Simulation summary

| formula | space group | method | result |
|---|---|---|---|
| Al2CaTeO6 | C2/c | r2SCAN + spin-orbit coupling | valence-band spin splitting 0.00 meV; k-linear spin-splitting coefficient of the valence band 0.00 eV Å; conduction band spin-splitting energy 0.00 meV; SOC-induced spin-splitting parameter α (conduction band) 0.00 eV Å |
| Al2MgB28 | P1 | r2SCAN + spin-orbit coupling | valence-band spin splitting 0.00 meV; conduction band spin-splitting energy 0.00 meV |
| HfIn2F6 | P-3m1 | r2SCAN + spin-orbit coupling | valence-band spin splitting 0.00 meV; k-linear spin-splitting coefficient of the valence band 0.00 eV Å; conduction band spin-splitting energy 0.00 meV; SOC-induced spin-splitting parameter α (conduction band) 0.00 eV Å |
| KAg2YCl6 | R3 | r2SCAN + spin-orbit coupling | valence-band spin splitting 3 meV; k-linear spin-splitting coefficient of the valence band 0.11 eV Å; conduction band spin-splitting energy 0.00 meV |
| ThSe2O6 | P2_1/c | r2SCAN + spin-orbit coupling | valence-band spin splitting 0.00 meV; k-linear spin-splitting coefficient of the valence band 0.00 eV Å; conduction band spin-splitting energy 0.00 meV; SOC-induced spin-splitting parameter α (conduction band) 0.00 eV Å |
| PbNa2GeBr6 | R3 | r2SCAN + spin-orbit coupling | valence-band spin splitting 8 meV; k-linear spin-splitting coefficient of the valence band 0.31 eV Å; conduction band spin-splitting energy 110 meV; SOC-induced spin-splitting parameter α (conduction band) 0.95 eV Å |
| MoMg2SrN4 | Pmn2_1 | r2SCAN + spin-orbit coupling | valence-band spin splitting 0.00 meV; conduction band spin-splitting energy 0.00 meV |
| ordered Cs0.5K0.5NO3 | C2/c | r2SCAN + spin-orbit coupling | valence-band spin splitting 0.00 meV; k-linear spin-splitting coefficient of the valence band 0.00 eV Å; conduction band spin-splitting energy 0.00 meV; SOC-induced spin-splitting parameter α (conduction band) 0.00 eV Å |
| TlRhMo2O8 | P-3m1 | r2SCAN + spin-orbit coupling | valence-band spin splitting 0.00 meV; k-linear spin-splitting coefficient of the valence band 0.00 eV Å; conduction band spin-splitting energy 0.00 meV; SOC-induced spin-splitting parameter α (conduction band) 0.00 eV Å |
| TiAl4La4SrO15 | Pmma | r2SCAN + spin-orbit coupling | valence-band spin splitting 0.00 meV; k-linear spin-splitting coefficient of the valence band 0.00 eV Å; conduction band spin-splitting energy 0.00 meV; SOC-induced spin-splitting parameter α (conduction band) 0.00 eV Å |
| C18H32N8O2 | P-1 | r2SCAN + spin-orbit coupling | valence-band spin splitting 0.00 meV; k-linear spin-splitting coefficient of the valence band 0.00 eV Å; conduction band spin-splitting energy 0.00 meV; SOC-induced spin-splitting parameter α (conduction band) 0.00 eV Å |
| BeLa2BaO5 | P2_1/c | r2SCAN + spin-orbit coupling | valence-band spin splitting 0.00 meV; k-linear spin-splitting coefficient of the valence band 0.00 eV Å; conduction band spin-splitting energy 0.00 meV; SOC-induced spin-splitting parameter α (conduction band) 0.00 eV Å |
| BaVAsO6 | P312 | r2SCAN + spin-orbit coupling | valence-band spin splitting 15 meV; k-linear spin-splitting coefficient of the valence band 0.13 eV Å; conduction band spin-splitting energy 0.00 meV |
| InSrBr2Cl | P2_1/m | r2SCAN + spin-orbit coupling | valence-band spin splitting 0.00 meV; k-linear spin-splitting coefficient of the valence band 0.00 eV Å; conduction band spin-splitting energy 0.00 meV; SOC-induced spin-splitting parameter α (conduction band) 0.00 eV Å |
| Ba4As2S | Fd-3m | r2SCAN + spin-orbit coupling | valence-band spin splitting 0.00 meV; k-linear spin-splitting coefficient of the valence band 0.00 eV Å; conduction band spin-splitting energy 0.00 meV; SOC-induced spin-splitting parameter α (conduction band) 0.00 eV Å |
| GaPb2LiCl6 | R3 | r2SCAN + spin-orbit coupling | valence-band spin splitting 0.00 meV; conduction band spin-splitting energy 230 meV; SOC-induced spin-splitting parameter α (conduction band) 1.0 eV Å |